Simulation summary

r2SCAN meta-GGA predicts that an O atom (neighbours Ga at 1.86 Å (which has 4 O), In at 2.11 Å (5 O), In at 2.12 Å (6 O); 3.4 Å from the defect) at an O vacancy holding one H (charge -1; as H on metal; the missing O was bonded to 3 In and 1 Ga; nearest metals Ga at 1.6 Å, In at 2.3 Å, In at 2.6 Å, In at 3.0 Å and In at 3.6 Å) in amorphous In-Ga-O with In:Ga = 3:1 (remark: not checked against measurements; a learned potential made the glass; it may ionize in a larger cell; metals trap two of the electrons, and in HSE06 such forms are almost never as stable as charge +1; without the cell's charged background, about 0.2 eV higher per unit of positive charge; with the core hole its sign may differ) has an O 1s binding energy shift in the initial-state approximation, relative to the O mean in the pristine film of 0.07 eV and an O 1s BE shift (initial state only, same atom, defective minus pristine) of -0.56 eV.
r2SCAN meta-GGA gives an O atom (bonded to 1 In, 1 Ga and 1 Zn; 3.11 Å from the defect) at an O vacancy (charge 0; the missing O was bonded to 2 In and 2 Zn; nearest metals Zn at 1.8 Å, In at 1.9 Å, Zn at 2.2 Å, In at 2.5 Å and In at 2.9 Å) in amorphous indium gallium zinc oxide with an atomic ratio of In:Ga:Zn = 2:1:2 (remark: not checked against measurements; a learned potential made the glass; it may ionize in a larger cell; with the core hole its sign may differ) an O 1s binding energy shift in the initial-state approximation, relative to the O mean in the pristine film of 0.22 eV and an O 1s BE shift (initial state only, same atom, defective minus pristine) of 0.15 eV.
r2SCAN meta-GGA gives an O atom (bonded to 4 In; 2.74 Å from the defect) at an O vacancy holding two H (charge 0; as two H on metals; the missing O was bonded to 3 In and 1 Zn; nearest metals In at 2.1 Å, In at 2.1 Å, In at 2.1 Å, In at 3.3 Å and In at 3.8 Å) in amorphous In-Ga-Zn oxide (In:Ga:Zn = 4:1:1) (remark: not checked against measurements; a learned potential made the glass; includes a lasting rearrangement of the glass; with the core hole its sign may differ) an O 1s binding energy shift in the initial-state approximation, relative to the O mean in the pristine film of 0.31 eV and an O 1s BE shift (initial state only, same atom, defective minus pristine) of -0.05 eV.
r2SCAN meta-GGA gives an O atom (bonded to 3 Ga; 2.25 Å from the defect) at interstitial H (charge +1; as a hydroxyl; nearest metals Ga at 2.3 Å, Zn at 2.5 Å, Ga at 2.5 Å, Ga at 2.5 Å and Zn at 2.8 Å) in amorphous indium gallium zinc oxide with an atomic ratio of In:Ga:Zn = 1:4:1 (remark: not checked against measurements; a learned potential made the glass; without the cell's charged background, about 0.2 eV higher per unit of positive charge; with the core hole its sign may differ) an O 1s binding energy shift in the initial-state approximation, relative to the O mean in the pristine film of -0.50 eV and an O 1s BE shift (initial state only, same atom, defective minus pristine) of 0.06 eV.